{"formula": "shorted capacitor of polar (Pca21) ZrO2 (001) on Ti-ended TiN(111) and under Mo(110)", "case": "8 cation planes thick, rock-salt TiN and bcc Mo strained to fit the film, abrupt single-domain model, polarization counted from cubic fluorite, at the bottom electrode", "xc": "r²SCAN+rVV10", "remark": "this method missed its lab check; a band edge is near the Fermi level in r2SCAN+rVV10, so carriers may spill into the film; includes any change in the interface's bonding", "effective screening length λ_eff [Å]": 0.059}
{"formula": "ZnGaInO₄", "sg": "#10", "case": "vacancy–N complex (v_In–N_O), Ga and Zn ordered in rows, charge -1, spin 1/2, on the In site with 6 O at a mean 2.19 Å and the O site with 1 Ga and 3 In at a mean 2.15 Å, about C1 symmetry, nucleus: In with 6 O at 2.08 to 2.31 Å, 3.11 Å from the atom with the most spin", "xc": "DFT-HSE06", "remark": "this charge is never the stable one", "CQ(¹¹⁵In) [MHz]": 181, "EFG asymmetry parameter η": 0.47, "spin density integrated over the atom's Voronoi cell [electrons]": 0.002, "net p-electron spin within the atom's projector augmented-wave sphere [electrons]": 0.001, "Nd↑ − Nd↓ in the atom's PAW sphere [electrons]": 0.001}
{"formula": "bare RuAl(110)", "case": "ordered monolayer of the carboxylic acid C8H8O2 (R-COOH → RCOO* + ½ H2, R = benzyl), 3.19 molecules per nm², 2 per cell", "xc": "rev-vdW-DF2", "remark": "this kind of calculation missed its lab check; r2SCAN+rVV10's magnetism here may be an artefact; a ring has leant over, and binds through its carbons", "monolayer height, measured from the uncoated surface's highest atom to the molecules' highest atom with H omitted [Å]": 4.6}
{"formula": "Si₀.₅Ge₀.₅ (100) (2x1, H termination, 1 H/dimer atom)", "case": "reaction Si-H* + SiH2(NEt2)2 → Si-SiH2(NEt2)* + HNEt2 (ligand exchange on a hydrogen-ended surface), 1.22 nm² simulation cell", "xc": "r²SCAN+rVV10", "remark": "not checked against measurements; a higher saddle may lie on the way; a lower path may exist; one random arrangement of the alloy; the saddle covers only part of the step", "surface reaction barrier from the adsorbed reactant, E_act [eV]": 1.00, "transition state energy with respect to the isolated reactants [eV]": 0.37, "effective energy barrier including the desorption step (largest climb from any state to any later state) [eV]": 1.00}
{"formula": "hydroxylated anatase TiO₂(001) with 4.7×10¹⁴ cm⁻² terminal OH groups", "case": "reaction O-H* + O-Ti(OiPr)3* → (O)2Ti(OiPr)2* + iPrOH (later ligand exchange; following O-H* + Ti(OiPr)4 → O-Ti(OiPr)3* + iPrOH; the grafted Ti is bonded to one O and one OH of the surface), 1.28 nm² simulation cell", "xc": "ωB97M-V//r²SCAN+rVV10", "remark": "r2SCAN+rVV10 missed its lab check on barriers; the path ends above the lowest product, and the step's own rise may be far lower", "effective energy barrier including the desorption step (largest climb from any state to any later state) [eV]": 1.49}
{"formula": "baddeleyite (ZrO₂)", "case": "Sr–Si complex (Sr_Zr–Si_Zr), charge -2, C1 symmetry, atom: the defect's Si, with 4 O as neighbours", "xc": "DFT-r2SCAN", "remark": "the structure may be metastable in r2SCAN", "ωE (stiffest axis, all other atoms clamped) [cm^-1]": 712, "single-atom vibrational frequency along the axis of intermediate stiffness with all other atoms frozen [cm^-1]": 641, "Einstein wavenumber along the softest principal axis (all other atoms fixed) [cm^-1]": 546}
{"formula": "one Ar atom on free-standing monolayer 1H-WSe₂ with a double Se vacancy spanning both faces at minimum separation", "xc": "HSE06-D3(BJ) on r²SCAN+rVV10 geometries", "remark": "r2SCAN+rVV10 missed its lab check on the few such cases measured", "physisorption energy (negative if bound) [eV]": -0.194}
{"formula": "TiAl", "sg": "P4/mmm", "case": "randomly placed interstitial O atoms, 5.9 per 100 lattice sites", "xc": "DFT-PBEsol", "typical nearest-neighbour O–O separation [Å]": 3.07, "typical shortest O–Al distance for each O atom [Å]": 1.83, "typical shortest O–Ti distance for each O atom [Å]": 2.05, "typical nearest-neighbour Al–Al separation [Å]": 2.78, "typical shortest Al–Ti distance for each Al atom [Å]": 2.80, "typical nearest-neighbour Ti–Ti separation [Å]": 2.78}
{"formula": "gas-phase dissociative ionization e⁻ + MgCp(OSiMe3) → Mg(OSiMe3)⁺ (rearranged) + Cp + 2 e⁻", "xc": "PBE0-D3(BJ)//ωB97X-D3(BJ)", "remark": "not checked against measurements", "thermochemical threshold at 0 K [eV]": 10.51}
{"formula": "amorphous Ga-Zn-O with Ga:Zn = 1:5", "case": "O atom (bonded to 4 Zn; 3.34 Å from the defect) at an O vacancy (charge +2; the missing O was bonded to 1 Ga and 3 Zn; nearest metals Zn at 1.8 Å, Zn at 2.1 Å, Zn at 2.3 Å, Ga at 2.5 Å and Zn at 3.2 Å)", "xc": "LAK on r²SCAN geometries", "remark": "such values missed their lab check; a learned potential made the glass", "C_Q (e²qQ/h) of ¹⁷O [MHz]": -1.56}
{"formula": "Se/1H-WSe₂ (one Se atom, pristine free-standing monolayer)", "case": "at the landing position", "xc": "HSE06-D3(BJ) on r²SCAN+rVV10 geometries", "calculated electronic bandgap at the Gamma point (periodic sheet, 81 atoms) [eV]": 1.99}
{"formula": "bare θ-TaN(0001), ending in Ta", "case": "Hf atom (in Cl2Hf; bonded to 2 Cl, and to 3 Ta of the surface) of reacted HfCl4 (split into Cl2Hf (on Ta) and 2 × Cl (on Ta)), coverage 1.12 per nm²", "xc": "r²SCAN ΔSCF on r²SCAN+rVV10 geometries", "remark": "not checked against measurements; the surface is metastable, as it has a lower form; other products may be lower; less sure for a transition metal in a compound", "Hf 4f7/2 BE shift from Hf with 4 bonded Cl neighbors in HfCl₄ vapor (WF of the adsorbate-free surface added) [eV]": -4.37, "initial-state Hf 4f7/2 binding energy shift (vs. Hf bound to 4 Cl in gaseous HfCl₄, work function of the adsorbate-free surface added) [eV]": -0.81, "final-state (FS) term of the Hf 4f7/2 CLS (ref. Hf bound to 4 Cl in HfCl₄ gas, adsorbate-free surface WF added) [eV]": -3.56}
{"formula": "gas-phase reaction Ga(CF3)Cl2 → GaCl2 + CF3", "xc": "a collision-limit estimate on ωB97M(2)//PBE0-D3(BJ)", "remark": "not checked against measurements", "log₁₀ of the upper-bound high-pressure-limit rate coefficient in s⁻¹ at 200 °C": -12.2, "log₁₀ of the upper-bound high-pressure-limit rate coefficient in s⁻¹ at 300 °C": -6.8, "log₁₀ of the upper-bound high-pressure-limit rate coefficient in s⁻¹ at 400 °C": -3.0}
{"formula": "rutile GeO2", "sg": "P42/mnm", "case": "N on O's site, net spin 1 μB at charge +2 and 0 μB at charge +1, in a metastable form at charge +2", "xc": "DD-r²SCAN + one-dimensional multiphonon theory with HSE06 coupling", "remark": "one charge is never the lowest (negative U); from an extrapolated curve; such values missed their lab check badly, and real capture can be far faster", "direct MPE hole capture cross section at room temperature (initial charge +1) [cm²]": 1.1e-17}
{"formula": "RhAl", "sg": "Pm-3m", "case": "In on Al's site, rich limits set by the pure elements or spontaneous vacancies, ignoring other compounds", "xc": "PBEsol on r²SCAN geometries", "remark": "not checked against measurements", "dissolution energy of In from bulk In (Rh-rich) [eV]": -0.28, "dissolution energy of In from bulk In (Al-rich) [eV]": 1.65}
{"formula": "polar o-phase (Pca21) ZrO₂ (001) film with 6 layers of metal ions and vacuum on both sides", "case": "polarization along the c axis, 1×2 cell, 2 added OH⁻ ions on the positive face and 2 added H⁺ ions on the negative face, 1 La_Zr with 1 F_O in the 53 Å² cell, dopants in the middle layers", "xc": "r²SCAN+rVV10", "remark": "not checked against measurements; includes a rearrangement of a face; sensitive to the arrangement of H; its sign can depend on which middle layer the dopants took", "change in the vacuum level difference across the slab relative to the undoped slab (positively polarised face minus negatively polarised face) [eV]": -1.03}